Calculated properties

Crystal & Symmetry & System & Theory & Remark & Formation energy [eV] \\
\hline
barium yttrium manganese oxide (BaYMn$_{2}$O$_{5}$) & P4/nmm & neutral vacant Ba site (Va$_{Ba}$), at the Ba-rich extreme & r2SCAN+U & - & 5.30 \\
Fe$_{4}$Al$_{3}$ intermetallic & I4/mmm & neutral vacant Fe site (Va$_{Fe}$), 4e site (0, 0, 0.14), under Fe-rich conditions & r2SCAN & - & 1.57 \\
niobium nickel phosphide (NbNi$_{4}$P$_{16}$) & C2/c & neutral vacant P site (Va$_{P}$), Wyckoff position 8f (0.21, 0.44, 0.05), in the P-rich limit & r2SCAN & - & 0.77 \\
MgIr3Si7 & R-3c & neutral Mg vacancy, Mg-rich & r2SCAN & - & 2.48 \\
barium aluminum germanide (BaAlGe) & P-6m2 & neutral vacant Ba site (Va$_{Ba}$), at the Ba-rich extreme & r2SCAN & - & 2.66 \\
Ag3 N1 O3 Se1 & R3c & neutral vacant Ag site (Va$_{Ag}$), at the Ag-rich extreme & r2SCAN & ends as O on Ag's site beside a vacancy of O & 0.18 \\
ScRh3B & Pm-3m & neutral Rh vacancy, Rh-rich & r2SCAN & - & 1.03 \\
LaRh3 & R-3m & neutral Rh vacancy, site 6c at 0 0 0.33, Rh-rich & r2SCAN & - & 0.95 \\
scandium niobium oxide (ScNb$_{2}$O$_{6}$) & P2$_{1}$/c & neutral vacant O site (Va$_{O}$), 4e site (0.44, 0.2, 0.64), under O-rich conditions & r2SCAN & - & 5.47 \\
Cl9 Nb2 S4 Tl5 & Immm & neutral vacant Tl site (Va$_{Tl}$), Wyckoff 2a, (x, y, z) = (0, 0, 0), Tl-rich chemical potentials & r2SCAN+rVV10 & - & 1.61 \\
C3 N1 Ta6 & R3 & neutral vacant C site (Va$_{C}$), Wyckoff 3a, (x, y, z) = (0, 0, 0.91), C-rich chemical potentials & r2SCAN & - & 1.15 \\
Lu2MnS4 & Fd-3m & neutral S vacancy, S-rich & r2SCAN & - & 4.98 \\
CaMg$_{2}$Ni$_{9}$ intermetallic & R-3m & neutral vacant Ni site (Va$_{Ni}$), Ni-rich growth conditions, 6c site at fractional coordinates (0, 0, 0.33) & r2SCAN & - & 0.82 \\
titanium indium nitride (Ti$_{3}$InN) & Pm-3m & neutral vacant Ti site (Va$_{Ti}$), at the Ti-rich extreme & r2SCAN & - & 1.43 \\
niobium aluminum antimonide (Nb$_{5}$AlSb$_{2}$) & I4/mcm & neutral vacant Al site (Va$_{Al}$), at the Al-rich extreme & r2SCAN & - & 3.57 \\
Ba2BiFeSe5 & Pnma & neutral Bi vacancy, Bi-rich & r2SCAN+rVV10 & - & 2.51 \\